Calculated properties

compound  space group  case  theory  remark  electron band mass [m_e]
SbGaO3  P4mm  -  rev-vdW-DF2  -  0.37
MgSc2SiO6  R-3  -  PBEsol  -  1.70
Pb2AlNbO6  Fm-3m  -  HSE06  -  0.58
KZnSbBr2Cl4  C2  -  r²SCAN+rVV10  doubtful  1.09
RbCdInCl6  P312  -  r2SCAN  -  0.66
Yb4Sb2O  I4/mmm  -  PBEsol  -  0.12
GaAl4P2As3  R3m  +3.6% shear strain between [11-20] and [0001]  AK13  -  0.47
B6As5Sb  Pm  -3% biaxial strain in the (100) plane, other dimensions held  PBEsol  -  0.31
YSc3O6  R-3  -  WC  -  1.40
potassium aluminate  P6_3/mmc  -  PBEsol  -  0.44
KScS2  C2  on the lattice of KAlS2  r2SCAN  -  2.04
SrMnTeO6  P312  -  MS-PBEl  -  0.96
Y2S2Te  P-3m1  -  mTASK  -  0.55
Ga3N2Sb  R32  -  rVV10  -  0.18
GdAgOTe  P4/nmm  -  HSE06  -  0.22
AuInS2  P4_2/m  +1% biaxial strain in the (001) plane, other dimensions held  PBEsol  doubtful: it relaxed to a cell whose proportions differ from the given one's by over 8%  0.92
Cd2HgZnS4  Pm  -3% biaxial strain in the (001) plane  LDA  -  0.11
CH6BF4N3  R3m  -  mTASK  -  3.35
Na2SrBe2F8  R-3m  +2.4% shear strain between [11-20] and [1-100]  PBEsol  -  0.55
Cd4ZnSe5  I-4  -3.6% biaxial strain in the (001) plane  PBEsol  -  0.06
Mg2CdZnS4  P3m1  -  r2SCAN  -  0.24
Rb2SBr4  I4/mmm  +4.5% shear strain between [100] and [001]  HSE06  -  0.70
MgCdZn2O4  Pmm2  -  PBEsol  -  0.16
Cs2SiCl5Br  I4mm  -  mBEEF  -  0.67
LaCdPSe  R-3m  -  TASK  -  0.26
Sn2Cd3SeTe4  Cm  -  PBEsol  -  0.67
W3Se3S2Te  Cm  -  r²SCAN+D3(BJ)  -  0.61
RbLuTe2  P63/mmc  -  PBEsol  -  0.43
Zn3Se2Te  I-4m2  -  WC  -  0.07
Mg3CdF8  Cmmm  -1.5% biaxial strain in the (100) plane  PBEsol  -  0.56
Ag6AsPS6  R3  -  r2SCAN  -  0.47
carbon dioxide  P4_2/mnm  at 2 GPa  LDA  -  0.97